DFT results

- Mn3Si(211) (space group Pm-3m, No. 221): r²SCAN vacuum work function 4.36 eV
- Sc2SbSe(011) (space group Pmmn, No. 59): r²SCAN vacuum work function 3.24 eV
- Co2TiGe(331) (space group Fm-3m, No. 225): r²SCAN vacuum work function 3.93 eV
- InGaGe2Te(101) (space group Imma, No. 74): r2SCAN+rVV10 vacuum work function 4.50 eV
- YMn2B2(103) (space group I4/mmm, No. 139): r²SCAN vacuum work function 3.28 eV
- V9InSn2 (space group P-3c1), (11-22) surface: GGA-PBEsol vacuum work function 4.11 eV
- Rh7IrAl8(211) (space group Pm-3m, No. 221): r²SCAN vacuum work function 4.64 eV
- TiCrGe (space group Pnma), (210) surface: r²SCAN vacuum work function 4.58 eV